Calculated properties

Compound & Symmetry & System & Method & Result \\
\hline
Ni$_{2}$Cu$_{13}$ & P-1 & (0 0 1) facet, 13.9 Å film & GGA-PBEsol & specific surface energy 2.34 J/m² \\
MgZn3Cd2S4Se2 & P1 & - & r²SCAN & ρ$_{calc}$ 4.425 g/cm³; ⟨d$_{NN}$⟩ 2.401 angstrom; lattice constant a 6.518 angstrom; lattice constant b 6.942 angstrom; c 6.983 angstrom; average bond length from Mg to its 4 closest atoms 2.464 angstrom \\